Calculated properties

1. zirconium carbide Zr3C2 (C2/m): r²SCAN electron-phonon mass enhancement parameter λ 0.281, 300 K electron mean free path 8.348 nm
2. β-AuTi3: r²SCAN electron-phonon mass enhancement parameter λ 0.417, 300 K electron mean free path 3.351 nm
3. V4CN3 (Pmm2), on the lattice of Ta4CN3: GGA-PBEsol electron-phonon mass enhancement parameter λ 0.498, 300 K electron mean free path 1.667 nm
4. La2CuAu (Amm2), on the lattice of La2PtAu: r²SCAN (remark: doubtful) electron-phonon mass enhancement parameter λ 0.422
5. Al2NP (P-4m2), -0.8% uniaxial strain along [100]: GGA-PBEsol (remark: doubtful) electron-phonon mass enhancement parameter λ 0.174, 300 K electron mean free path 22.94 nm
6. intermetallic Sc2ZrIn (Pmm2): r²SCAN electron-phonon mass enhancement parameter λ 0.309, 300 K electron mean free path 5.218 nm
7. intermetallic TaW (P2_1/m): r²SCAN electron-phonon mass enhancement parameter λ 0.439, 300 K electron mean free path 9.382 nm
8. hafnium tantalum niobium carbide HfTa2NbC4 (Pmm2): r²SCAN electron-phonon mass enhancement parameter λ 0.888, 300 K electron mean free path 3.747 nm
9. niobium vanadium silicide NbV2Si6 (C222): r²SCAN electron-phonon mass enhancement parameter λ 0.360, 300 K electron mean free path 5.513 nm
10. intermetallic NbAl7 (P2/m): r²SCAN (remark: doubtful) electron-phonon mass enhancement parameter λ 0.503
11. Ti2CuAl5 (Cmmm): r²SCAN electron-phonon mass enhancement parameter λ 0.167, 300 K electron mean free path 17.55 nm
12. CN3Ta4 (Cmm2): r²SCAN electron-phonon mass enhancement parameter λ 0.338, 300 K electron mean free path 5.747 nm
13. intermetallic TiCu2Ga (Fm-3m): r²SCAN electron-phonon mass enhancement parameter λ 0.323, 300 K electron mean free path 6.483 nm
14. AsNbSi (P4/nmm), -2% biaxial strain in the (110) plane: GGA-PBEsol electron-phonon mass enhancement parameter λ 0.192, 300 K electron mean free path 13.13 nm
15. Li2RhGa (F-43m): GGA-PBEsol electron-phonon mass enhancement parameter λ 0.290, 300 K electron mean free path 12.45 nm
16. Sb3Sc4Se (Pm-3m), on the lattice of Sc4As3Se: r²SCAN electron-phonon mass enhancement parameter λ 0.184, 300 K electron mean free path 15.18 nm
17. Cr3Si-type Nb3Sb: GGA-PBEsol electron-phonon mass enhancement parameter λ 0.294, 300 K electron mean free path 6.054 nm [observed: electron–phonon coupling constant = 0.3 (A15)]
18. WC-type NbN (P-6m2), +3% shear strain between [11-20] and [1-100]: GGA-PBEsol (remark: doubtful) electron-phonon mass enhancement parameter λ 0.099, 300 K electron mean free path 22.72 nm [observed: unstrained NbN (phase not stated): electron–phonon coupling constant = 0.95 (femtosecond pump-probe reflectivity)]
19. ZnPSe (Pmn21): r²SCAN electron-phonon mass enhancement parameter λ 0.833, 300 K electron mean free path 3.894 nm
20. vanadium tungsten molybdenum silicide VWMoSi6 (Fmm2): r²SCAN electron-phonon mass enhancement parameter λ 0.211, 300 K electron mean free path 10.27 nm
21. intermetallic NbCd3 (Pm-3m): r²SCAN electron-phonon mass enhancement parameter λ 0.157, 300 K electron mean free path 13.85 nm
22. zirconium aluminum silicide ZrAl2Si (Cmcm): r²SCAN electron-phonon mass enhancement parameter λ 0.331, 300 K electron mean free path 8.593 nm
23. Ge2NbSi2W (Cmmm): r²SCAN electron-phonon mass enhancement parameter λ 0.236, 300 K electron mean free path 13.13 nm
24. CNNbZr2 (C2): GGA-PBEsol electron-phonon mass enhancement parameter λ 0.275, 300 K electron mean free path 6.888 nm
25. intermetallic MgNbCuNi (F-43m): r²SCAN electron-phonon mass enhancement parameter λ 0.294, 300 K electron mean free path 5.531 nm
26. tantalum zirconium carbide TaZrC2 (Pmmn): GGA-PBEsol electron-phonon mass enhancement parameter λ 0.529, 300 K electron mean free path 6.458 nm
27. indium (I4/mmm), +0.8% uniaxial strain along [110]: GGA-PBEsol electron-phonon mass enhancement parameter λ 0.861, 300 K electron mean free path 10.07 nm [observed: unstrained In (I4/mmm): electron–phonon coupling constant = 0.805 (tunnelling)]
28. ScRhCuMg (F-43m): r²SCAN (remark: doubtful: two programs disagree under PBEsol) electron-phonon mass enhancement parameter λ 0.430
29. rhodium silicide RhSi2 (Fm-3m): r²SCAN (remark: doubtful: two programs disagree under PBEsol) electron-phonon mass enhancement parameter λ 0.925
30. TaNbMo2 (C2/m): r²SCAN electron-phonon mass enhancement parameter λ 0.354, 300 K electron mean free path 12.25 nm
31. Nb2CN (Pmma): GGA-PBEsol electron-phonon mass enhancement parameter λ 0.528, 300 K electron mean free path 5.327 nm
32. hafnium monoboride (Cmcm), on the lattice of NbB: GGA-PBEsol electron-phonon mass enhancement parameter λ 0.402, 300 K electron mean free path 5.589 nm